First-principles data

Formula & System & Theory & Remark & Result \\
\hline
amorphous Ga-Zn oxide (Ga:Zn = 5:1) & Ga atom (bonded to 4 O; 3.20 Å from the defect) at interstitial H (charge -1; as H on metal; nearest metals Ga at 1.6 Å, Ga at 2.3 Å, Ga at 2.6 Å, Ga at 3.0 Å and Ga at 3.2 Å) & LAK on r²SCAN geometries & such values missed their lab check; a learned potential made the glass; usually not the lowest form at this charge & ⁷¹Ga quadrupolar coupling constant C_Q 20.5 MHz \\
amorphous In-Ga-Zn-O (In:Ga:Zn = 1:3:2) & Ga atom (bonded to 4 O; 3.96 Å from the defect) at an O vacancy holding one H (charge +1; as H on metal; the missing O was bonded to 2 Ga and 1 Zn; nearest metals Ga at 1.8 Å, Zn at 2.0 Å, Ga at 2.8 Å, Zn at 3.3 Å and Ga at 3.5 Å) & DFT-r2SCAN & such values missed their lab check; a learned potential made the glass; includes a lasting rearrangement of the glass & ⁷¹Ga quadrupolar coupling constant C_Q 16.3 MHz; η$_Q$ 0.36 \\
amorphous In-Ga-Zn oxide (In:Ga:Zn = 1:4:1) & Ga atom (bonded to 5 O; 3.98 Å from the defect) at an O vacancy holding one H (charge -1; as H on metal; the missing O was bonded to 2 Ga and 1 Zn; nearest metals Ga at 1.5 Å, Ga at 1.5 Å, Zn at 2.1 Å, Zn at 3.5 Å and Zn at 3.6 Å) & DFT-r2SCAN & such values missed their lab check; a learned potential made the glass; metals trap two of the electrons, and in HSE06 such forms are almost never as stable as charge +1 & ⁷¹Ga quadrupolar coupling constant C_Q -22.7 MHz; η$_Q$ 0.79 \\
amorphous indium-gallium oxide (1:5 In:Ga) & Ga atom (bonded to 4 O; 1.91 Å from the defect) at an O vacancy (charge +2; the missing O was bonded to 3 Ga; nearest metals Ga at 1.9 Å, Ga at 1.9 Å, Ga at 2.0 Å, Ga at 3.5 Å and Ga at 3.6 Å) & DFT-r2SCAN & such values missed their lab check; a learned potential made the glass & ⁷¹Ga quadrupolar coupling constant C_Q -17.5 MHz; η$_Q$ 0.64 \\
amorphous indium-gallium oxide (3:1 In:Ga) & Ga atom (bonded to 5 O at 1.87 to 2.02 Å), defect-free quenched configuration #6 & HSE06 on r²SCAN geometries & such values missed their lab check; a learned potential made the glass & ⁷¹Ga quadrupolar coupling constant C_Q -14.8 MHz \\
amorphous gallium-zinc oxide (2:1 Ga:Zn) & Ga atom (bonded to 4 O; 3.15 Å from the defect) at an O vacancy holding one H (charge -1; as H on metal; the missing O was bonded to 2 Ga and 1 Zn; nearest metals Ga at 1.7 Å, Zn at 2.0 Å, Ga at 2.5 Å, Zn at 3.0 Å and Ga at 3.1 Å) & DFT-r2SCAN & such values missed their lab check; a learned potential made the glass; metals trap two of the electrons & ⁷¹Ga quadrupolar coupling constant C_Q -15.2 MHz; η$_Q$ 0.60 \\
amorphous indium-gallium oxide (1:2 In:Ga) & Ga atom (neighbours O at 1.89, 1.90, 1.96 and 2.02 Å; H at 1.69 Å; nearest metal In at 3.09 Å; 1.69 Å from the defect) at interstitial H (charge -1; as H on metal; nearest metals Ga at 1.7 Å, In at 1.9 Å, Ga at 3.1 Å, Ga at 3.2 Å and In at 3.2 Å) & LAK on r²SCAN geometries & such values missed their lab check; a learned potential made the glass; usually not the lowest form at this charge; includes a lasting rearrangement of the glass & ⁷¹Ga quadrupolar coupling constant C_Q 10.3 MHz; η$_Q$ 0.62 \\
amorphous In-Ga-Zn-O (In:Ga:Zn = 3:2:1) & Ga atom (bonded to 5 O; 3.13 Å from the defect) at interstitial H (charge -1; as H on metal; nearest metals In at 1.8 Å, In at 1.9 Å, Ga at 2.9 Å, Ga at 3.0 Å and Ga at 3.1 Å) & LAK on r²SCAN geometries & such values missed their lab check; a learned potential made the glass; usually not the lowest form at this charge; includes a lasting rearrangement of the glass & ⁷¹Ga quadrupolar coupling constant C_Q -8.7 MHz \\
amorphous In-Ga-Zn-O (In:Ga:Zn = 1:3:6) & Ga atom (bonded to 4 O; 3.58 Å from the defect) at an O vacancy (charge +2; the missing O was bonded to 4 Zn; nearest metals Zn at 2.4 Å, Zn at 2.8 Å, Zn at 3.0 Å, Zn at 3.1 Å and Ga at 3.6 Å) & DFT-r2SCAN & such values missed their lab check; a learned potential made the glass; includes a lasting rearrangement of the glass & ⁷¹Ga quadrupolar coupling constant C_Q 17.8 MHz; η$_Q$ 0.29 \\
a-InGaZnO$_4$ obtained at a quenching rate of 3 K ps⁻¹ & Ga atom (bonded to 4 O; 2.26 Å from the defect) at an O vacancy holding two H (charge +2; as one H on metal and a hydroxyl; the missing O was bonded to 2 In and 2 Zn; nearest metals In at 2.1 Å, In at 2.1 Å, Zn at 2.2 Å, Zn at 2.5 Å and Ga at 3.4 Å) & LAK on r²SCAN geometries & such values missed their lab check; a learned potential made the glass & ⁷¹Ga quadrupolar coupling constant C_Q 21.4 MHz \\
amorphous gallium-zinc oxide (1:1 Ga:Zn) & Ga atom (bonded to 5 O at 1.84 to 2.07 Å), defect-free quenched configuration #3 & HSE06 on r²SCAN geometries & such values missed their lab check; a learned potential made the glass & ⁷¹Ga quadrupolar coupling constant C_Q 17.2 MHz \\
amorphous gallium-zinc oxide (1:2 Ga:Zn) & Ga atom (with a share of the trapped electrons; neighbours O at 1.90, 1.96 and 1.97 Å; nearest metal Zn at 2.38 Å; 2.71 Å from the defect) at an O vacancy holding one H (charge -1; as H on metal; the missing O was bonded to 1 Ga and 2 Zn; nearest metals Zn at 1.3 Å, Zn at 2.0 Å, Ga at 2.7 Å, Ga at 3.2 Å and Ga at 3.4 Å) & LAK on r²SCAN geometries & such values missed their lab check; a learned potential made the glass; metals trap two of the electrons, and in HSE06 such forms are almost never as stable as charge +1; the sign means little, as η is near 1 & ⁷¹Ga quadrupolar coupling constant C_Q -21.9 MHz; η$_Q$ 0.94 \\
amorphous In-Ga-Zn-O (In:Ga:Zn = 1:2:1) & Ga atom (neighbours O at 1.87, 1.88 and 1.89 Å; H at 1.55 Å; nearest metal Zn at 2.80 Å; 1.55 Å from the defect) at an O vacancy holding one H (charge +1; as H on metal; the missing O was bonded to 1 In and 2 Ga; nearest metals Ga at 1.6 Å, Ga at 2.8 Å, In at 2.8 Å, In at 2.9 Å and Zn at 3.2 Å) & HSE06 on r²SCAN geometries & such values missed their lab check; a learned potential made the glass & ⁷¹Ga quadrupolar coupling constant C_Q -28.9 MHz; η$_Q$ 0.52 \\
amorphous gallium-zinc oxide (1:5 Ga:Zn) & Ga atom (bonded to 5 O at 1.85 to 2.21 Å), defect-free quenched configuration #6 & HSE06 on r²SCAN geometries & such values missed their lab check; a learned potential made the glass & ⁷¹Ga quadrupolar coupling constant C_Q 15.7 MHz \\
amorphous In-Ga-Zn-O (In:Ga:Zn = 2:1:1) & Ga atom (bonded to 5 O; 2.58 Å from the defect) at two interstitial H from a split H2 (charge 0; as one H on metal and a hydroxyl; the metals nearest to either H are In at 1.7 Å, Zn at 2.5 Å, Ga at 2.6 Å, In at 2.6 Å and Ga at 3.0 Å) & DFT-r2SCAN & such values missed their lab check; a learned potential made the glass; the structure isn't a minimum in HSE06; the sign means little, as η is near 1 & ⁷¹Ga quadrupolar coupling constant C_Q 21.4 MHz; η$_Q$ 0.94 \\
amorphous In-Ga-Zn oxide (In:Ga:Zn = 5:1:3) & Ga atom (neighbours O at 1.80, 1.85, 1.87 and 1.89 Å; nearest metal Ga at 3.25 Å; 2.45 Å from the defect) at interstitial H (charge +1; as a hydroxyl; nearest metals In at 2.5 Å, Ga at 2.5 Å, Zn at 2.9 Å, In at 2.9 Å and In at 3.1 Å) & HSE06 on r²SCAN geometries & such values missed their lab check; a learned potential made the glass; includes a lasting rearrangement of the glass & ⁷¹Ga quadrupolar coupling constant C_Q -16.2 MHz; η$_Q$ 0.64 \\